DFT results

1. SiO2 on Si0.75Ge0.25(001) strained to Si, Si vacancy (charge -1; spin moment 1 μB; 8.9 Å into the Si0.75Ge0.25 from the interface; nearest its centre are Si at 1.5 Å, Si at 2.0 Å and Si at 2.1 Å) in a stack: PBEsol on HSE06 geometries (remark: atoms' shifts narrowly missed their lab check; one small model of the interface; the alloy is an ordered stand-in) initial-state Ge 2p binding-energy shift caused by the defect (one atom 3.6 Å from the defect's centre, the higher in value of 2 sorts there) -0.19 eV, initial-state Si 2p binding-energy shift caused by the defect (one atom 3.6 Å from the defect's centre) -0.07 eV, initial-state Si 2p binding-energy shift caused by the defect (one atom 3.7 Å from the defect's centre) -0.14 eV, initial-state Si 2p binding-energy shift caused by the defect (one atom 3.8 Å from the defect's centre, the lower in value of 2 sorts there) -0.42 eV, initial-state Si 2p binding-energy shift caused by the defect (one atom 3.8 Å from the defect's centre, the higher in value of 2 sorts there) -0.34 eV, initial-state Ge 2p binding-energy shift caused by the defect (one atom 3.8 Å from the defect's centre) -0.35 eV
2. GeO2 on Ge(001), O vacancy (charge 0; 0.9 Å into the Ge from the interface; nearest its centre are Ge at 1.4 Å, Ge at 1.6 Å and O at 2.2 Å) in a stack: PBEsol on HSE06 geometries (remark: atoms' shifts narrowly missed their lab check; one small model of the interface) initial-state Ge 2p binding-energy shift caused by the defect (one atom 1.4 Å from the defect's centre) 0.09 eV, initial-state Ge 2p binding-energy shift caused by the defect (one atom 1.6 Å from the defect's centre) 0.10 eV, initial-state O 1s binding-energy shift caused by the defect (one atom 2.2 Å from the defect's centre) 0.15 eV, initial-state O 1s binding-energy shift caused by the defect (one atom 2.6 Å from the defect's centre) 0.10 eV, initial-state Ge 2p binding-energy shift caused by the defect (one atom 3.3 Å from the defect's centre) 0.09 eV, initial-state Ge 2p binding-energy shift caused by the defect (mean over 2 atoms 3.4 Å from the defect's centre) 0.01 eV